Simulation summary

When GaCu2Sr in P63/mmc, hexagonal is calculated with r²SCAN, the reflectance (450 nm) is 55 %, the reflectance (550 nm) is 55 %, the reflectance (633 nm) is 61 % and the reflectance (650 nm) is 63 %.
When Fe8Sr8O23 in I4/mmm, tetragonal is calculated with r2SCAN+U, the reflectance (450 nm) is 27 %, the reflectance (550 nm) is 21 %, the reflectance (633 nm) is 23 % and the reflectance (650 nm) is 24 %.
When In in I4/mmm is calculated with r²SCAN, the reflectance (450 nm) is 90 %, the reflectance (550 nm) is 88 %, the reflectance (633 nm) is 90 % and the reflectance (650 nm) is 90 %.
When Nb6PtGe in Pm-3 is calculated with r²SCAN, the reflectance (450 nm) is 62 %, the reflectance (550 nm) is 65 %, the reflectance (633 nm) is 67 % and the reflectance (650 nm) is 67 %.
We ran r²SCAN on GaCuBaGe2 in I-4m2, tetragonal and found that its reflectance (450 nm) is 52 %, its reflectance (550 nm) is 55 %, its reflectance (633 nm) is 53 % and its reflectance (650 nm) is 51 %.
We ran r²SCAN on Ti4ZrN6 in Cmcm, orthorhombic and found that its reflectance (450 nm) is 34 %, its reflectance (550 nm) is 28 %, its reflectance (633 nm) is 20 % and its reflectance (650 nm) is 18 %.
When Rh3La2 in Fdd2, orthorhombic is calculated with r²SCAN, the reflectance (450 nm) is 56 %, the reflectance (550 nm) is 57 %, the reflectance (633 nm) is 57 % and the reflectance (650 nm) is 58 %.
When ZnV4 in I4/mmm, tetragonal is calculated with r²SCAN, the reflectance (450 nm) is 49 %, the reflectance (550 nm) is 55 %, the reflectance (633 nm) is 56 % and the reflectance (650 nm) is 58 %.